Simulation summary

Calculations on CaLa4Zn5 [P4/mmm, #123] with PBEsol yield a volume of 24.9 Å³/atom.

Calculations on a LaNiAgSi2(100) slab [P4/nmm, #129] (t_film = 4.2 Å) with LDA yield a work function of 3.28 eV.

Calculations on a neutral Fe-on-Sn antisite in ZrRuFeSn [F-43m] (32-atom cell) with r2SCAN+rVV10 (remark: doubtful: the moment doesn't fit the electron count, so bands are partly filled on this k-mesh) yield a net spin moment of the cell of 5.025 μB and a largest spin moment on one atom of 3.377 μB.

Calculations on an α-Ti(10-11) slab [P6_3/mmc, #194] (t_film = 6.6 Å) with LDA yield a density of states within about 0.2 eV of the Fermi level of 2.175 states/eV per atom.